First-principles data

Task: estimate the SG4 result for PdS in P4_2/mmc, No. 131.
Answer: calculated gap between filled and empty levels 0.000 eV